First-principles data

Task: estimate the PBEsol result for the tungsten impurity atom on the (111) facet of Rh (Fm-3m) (unreconstructed stepped (332) surface, 12.3 Å wide terraces, close-packed B steps with triangular microfacets, one first-layer Rh at the step bottom replaced by W every 8.0 Å along the step).
Answer: μ(W) 0.0 Bohr magnetons

Q: What does r2SCAN give for Ta diffusion along the Σ7 (21-30)[0001] symmetric tilt grain boundary in hcp Ru (remark: this method missed its lab check)?
A: The migration barrier of the Ta_Ru–V_Ru complex in the [4-510] direction is 2.76 eV.

Q: What does rev-vdW-DF2 give for a cluster of 4 Ni atoms on α-cristobalite SiO2(101) terminated by 2.4 OSi(CH3)3 and 2.4 OH groups per square nanometer (most stable cluster geometry obtained, surface reaction not included) (remark: the same calculation in r2SCAN+rVV10 missed its lab check; may include a change of the surface itself; an atom lies within the surface; rests on an intact structure that is metastable against reacting with the surface)?
A: The cluster binding energy per atom vs. separated adatoms on the surface (positive = bound) is 0.86 eV, the dissociation energy for loss of one atom as an isolated adatom is 1.39 eV, the energy per atom relative to the bulk metal is 2.24 eV and the E_2 + E_2 − EN (adsorbed clusters, N the total number of atoms) is 2.79 eV.

Q: What does HSE06 on r²SCAN geometries give for GaAs (F-43m) with F on 6.25% of the As sites (1.4×10²¹ cm⁻³) (periodically arranged neutral dopants, cell fixed to the undoped r2SCAN one, site point group mm2, spin-orbit interaction omitted) (remark: not checked against measurements; the host is distorted throughout the cell; one dopant per cell can't show mixed charge states)?
A: The number of delocalized host-band carriers per dopant atom is 0.00.

Q: What does r²SCAN on HSE06 geometries give for the F-Y pair (FO–YZr) in m-ZrO2 (charge +1, spin 1/2, on the O site with 3 Zr at a mean 2.09 Å, about C1 symmetry, nucleus: Y with 6 O at 2.17 to 2.40 Å and 1 F at 2.23 Å, part of the defect, 2.4 Å from the atom with the most spin) (remark: the isotropic part lacks core polarization)?
A: The ⁸⁹Y isotropic hyperfine coupling constant is 2.03 MHz and the ⁸⁹Y uniaxial hyperfine constant (A∥ − a_iso)/2 is -0.69 MHz.

Task: estimate the rev-vdW-DF2//r²SCAN+rVV10 result for the removal of one surface atom as In(g) on Cl-adsorbed In0.5Ga0.5As(110) (θ = 16.5 Cl/nm², initially adsorbate-free surface) (1.46 nm² surface cell) (remark: not checked against measurements; a rebuilt layer, which a real surface needn't reach; an upper bound; the alloy is an ordered stand-in).
Answer: lowest removal energy found among the sites, with any ligands supplied by the surface 3.86 eV

Task: estimate the PBEsol result for a suspended (0001)-oriented film, 0.79 nm in thickness, of Co (P6_3/mmc) (4-atomic-layer slab, ordered O adsorption on the top side at 9.6 × 10¹⁴ atoms/cm², conduction along [11-20] at 300 K, site-projected within atomic spheres).
Answer: relative contribution of adsorbed oxygen to the ballistic conductance 2.8 %, ballistic conductance projected onto layer 1 from the top, normalized to the total 26.7 %, ballistic conductance projected onto layer 2 from the top, normalized to the total 23.3 %, ballistic conductance projected onto layer 3 from the top, normalized to the total 21.0 % and ballistic conductance projected onto layer 4 from the top, normalized to the total 26.2 %

Q: What does r2SCAN give for interstitial Ar in RhSi (Pnma) (another low site, Ar takes a site of Si and pushes that atom out, Ar next to 6 Rh and 1 Si, host Si displaced off the lattice sites, 0.51 Å from the nearest ideal Si site)?
A: The shortest Ar-Rh interatomic distance is 2.36 angstrom and the shortest Ar-Si interatomic distance is 2.80 angstrom.

Task: estimate the HSE06 ΔSCF on r²SCAN+rVV10 geometries result for a surface O atom (bonded to 3 La, and to Ta of the adsorbate; 0.2 Å below the adsorbate-free surface's top heavy atom) beside the adsorbed product of the step O-H* + O-Ta(NMe2)4* → (O)2Ta(NMe2)3* + HNMe2 (earlier: Ta(NMe2)5 binds at O-H and loses NMe2 as HNMe2) on hexagonal La2O3(0001) hydroxylated to 10.0 OH groups/nm² (surface coverage 0.83 nm⁻²) (remark: its lab check passed, but had no case like this; one of several forms of this termination; the surface is metastable, as it has a lower form; the product may have lower forms; a little less sure, as it converged slowly).
Answer: O 1s binding energy (referenced to the vacuum level of the adsorbate-free surface, calibrated to one measured line) 532.51 eV

Q: What does DD-r²SCAN give for a Mo interstitial defect (Mo_{i}) in α-Al2O3 (R-3c) (net magnetization 2 μB (q = +2), 1 μB (q = +1)) (remark: from an extrapolated curve; such barriers missed their lab check, and real ones can be far lower)?
A: The classical electron trapping barrier from configuration-coordinate potential energy curves, defect charge +2 before capture is 1.54 eV.

Task: estimate the LAK on r²SCAN geometries result for a Ga atom (bonded to 4 O at 1.79 to 1.89 Å) (the lower in coupling of 2 such) in amorphous oxide of Ga and Zn in the atomic ratio 5:1 (quenched structure 8, no defects) (remark: such values missed their lab check; a learned potential made the glass; the sign means little, as η is near 1).
Answer: ⁷¹Ga quadrupole coupling constant (C_Q) -19.7 MHz

Task: estimate the harmonic transition-state theory on optB88-vdW//rev-vdW-DF2 result for the reaction Ir(CH2CHCH2)3* + O* → Ir(CH2CHCH2)2* + CH2CH(CH2)O* on the Ir(100) surface (remark: the same calculation in rev-vdW-DF2 missed its lab check on barriers; only an estimate, as no saddle converged).
Answer: log10 of the forward reaction rate per site in s⁻¹ at unit coverages and 200 °C 9.2, log10 of the forward reaction rate per site in s⁻¹ at unit coverages and 300 °C 9.8, log10 of the forward reaction rate per site in s⁻¹ at unit coverages and 400 °C 10.3 and log10 of the reverse reaction rate per site in s⁻¹ at unit coverages and 300 °C -22.1

Task: estimate the r2SCAN result for the N-terminated rock-salt TaN(111) / MnP-type NiSi(010) junction (listed from the bottom up, matched at 10:3 surface cells, strained by up to 1.7%, each crystal's close-packed rows turned from the last one's by 7°) (remark: this method missed its lab check; an idealized interface; a layer is distorted or partly rebuilt; counted to the lower form of the bare face).
Answer: work of adhesion between TaN (bottom) and NiSi (top) 1.60 J m-2

Q: What does LAK ΔSCF on r²SCAN geometries give for an O atom (neighbours In at 2.14 Å (which has 4 O), In at 2.21 Å (6 O), In at 2.27 Å (5 O), In at 2.27 Å (6 O); 2.16 Å from the defect) at an O vacancy (charge +2; the missing O was bonded to 3 In and 1 Ga; nearest metals In at 2.1 Å, In at 2.2 Å, In at 2.6 Å, Ga at 2.6 Å and In at 3.6 Å) in amorphous oxide of In and Ga in the atomic ratio 3:1 (remark: not checked against measurements; a learned potential made the glass; without the cell's charged background, about 0.2 eV higher per unit of positive charge)?
A: The O 1s BE shift vs. mean O BE of the defect-free film is 0.60 eV.

Task: estimate the rev-vdW-DF2 result for an ordered monolayer of the sulfonic acid C6H6O3S (R-SO3H → RSO3* + ½ H2, R = phenyl) on bare Ag(111) (3.47 molecules per nm², 1 per cell) (remark: this kind of calculation missed its lab check).
Answer: monolayer thickness (top atom of the uncoated surface to top atom of the molecules, excluding H) 7.2 angstrom

Q: What does rev-vdW-DF2 give for the reaction Mo(CO)6(g) + N2H4(g) → MoN(s) + 6 CO(g) + 1/2 H2(g) + NH3(g) (remark: this method missed its lab check, putting depositions too far uphill)?
A: The ZPE-uncorrected reaction energy (electronic energies only) is 2.88 eV, the reaction free energy at 200 °C with each gas at 1 bar is -1.26 eV, the reaction free energy at 300 °C with each gas at 1 bar is -2.02 eV and the reaction free energy at 400 °C with each gas at 1 bar is -2.77 eV.

Task: estimate the r2SCAN result for the Hf-In pair (HfGa–InGa) in β-Ga2O3 (C2/m) (net charge +1, at the Ga lattice position having 6 O atoms 1.94 to 2.07 Å away).
Answer: mean Bader charge per atom for 2 O atoms lying 3.4 Å from the defect center -1.29 e, mean Bader charge per atom for 2 Ga atoms lying 4.1 Å from the defect center 2.00 e, Bader charge of one Ga atom 4.2 Å from the defect center 1.92 e, Bader charge of one O atom 4.7 Å from the defect center -1.30 e and Bader charge of one Ga atom 4.8 Å from the defect center 1.92 e

Q: What does PBEsol give for cubic zinc-blende ZnS with 50% of the cations substituted by Cd (cell and ions relaxed to zero stress, single Zn24Cd24S48 SQS cell) (remark: not checked against measurements)?
A: The unit-cell dimension a is 5.586 angstrom.

Task: estimate the r2SCAN result for the W-H pair (W_{Hf}–H_{i}) in m-HfO2 (μ_tot(q = -1) = 2 μB, μ_tot(q = -2) = 1 μB, q = -1 in a metastable atomic configuration) (remark: such values missed their lab check).
Answer: reorganization energy in charge state -1, from the optimized geometry of charge state -2 1.55 eV, Huang–Rhys factor on the q = -1 potential energy surface, starting from the q = -2 structure 65, effective phonon frequency ħΩ for charge state -1 in the -1/-2 configuration coordinate diagram 21 meV and effective phonon frequency ħΩ for charge state -2 in the -1/-2 configuration coordinate diagram 21 meV

Task: estimate the r²SCAN ΔSCF on HSE06 geometries result for a Hf atom (bonded to 6 O at 2.04 to 2.22 Å; 5.2 Å from the defect's centre; at the interface) at an O vacancy with added N (charge +4; spin moment 1 μB; at the interface) in a stack of amorphous InGa3Zn2O8 capped with amorphous HfO2 (remark: atoms' shifts narrowly missed their lab check; one small model of the interface; the mean of any spin-split line; includes a wider rearrangement of the stack; atoms move off their sites; the frozen core made Hf's shifts 21% too large in test molecules).
Answer: Hf 4f core-level shift (CLS) referenced to the same atom in the defect-free cell 0.88 eV

Q: What does transition-state theory with Eckart tunneling on PW6B95-D3(BJ)//ωB97X-D3(BJ) give for the gas-phase protolysis Pt(CH3)2(cod) + H2O2 → Pt(CH3)(OOH)(cod) + CH4 (cod: 1,5-cyclooctadiene) (remark: the same calculation in ωB97M-V missed its lab check on rates)?
A: The log₁₀ of the rate coefficient in cm³ molecule⁻¹ s⁻¹ at 100 °C in the high-pressure limit is -29.9, the log₁₀ of the rate coefficient in cm³ molecule⁻¹ s⁻¹ at 200 °C in the high-pressure limit is -26.8, the log₁₀ of the rate coefficient in cm³ molecule⁻¹ s⁻¹ at 300 °C in the high-pressure limit is -24.6 and the log₁₀ of the rate coefficient in cm³ molecule⁻¹ s⁻¹ at 400 °C in the high-pressure limit is -23.1.

Task: estimate the RPBE//rev-vdW-DF2 result for CH2CCHC(ads) on Ni2Al3(10-11) with Al termination (remark: the same calculation in rev-vdW-DF2 missed its lab check).
Answer: reaction energy of formation from gaseous CH4 and gaseous H2 5.28 eV

Task: estimate the r²SCAN+rVV10 result for a surface N atom (bonded to 2 H and Si, and to Cl of the adsorbate; donating an H bond to N; level with the adsorbate-free surface's top heavy atom) beside intact adsorbed ClF3 on Si(100)-(2×1), with one NH2 and one H on each dimer, and every NH2 on the same side of the row (coverage 0.85 per nm²) (remark: at best metastable, as a reacted form is lower).
Answer: minimum N–H bond length 1.02 angstrom, d_max(N–H) 1.03 angstrom, bond distance R(N–Si) 1.83 angstrom, nitrogen–chlorine bond distance to the adsorbate 2.05 angstrom and d(H···N) of the donated H-bond 2.10 angstrom

Task: estimate the LAK on r²SCAN geometries result for an O atom (bonded to 2 In and 1 Zn; 2.90 Å from the defect) at an O vacancy with one H 2.4 Å away (charge -1; as H on metal; the missing O was bonded to 2 In and 2 Zn; the metals nearest to the vacant site are In at 1.8 Å, Zn at 2.2 Å, In at 2.4 Å, Zn at 2.4 Å and Zn at 3.5 Å) in amorphous oxide of In and Zn in the atomic ratio 1:2 (remark: such values missed their lab check; a learned potential made the glass; it may ionize in a larger cell; metals trap two of the electrons, and in HSE06 such forms are almost never as stable as charge +1).
Answer: C_Q (e²qQ/h) of ¹⁷O 5.91 MHz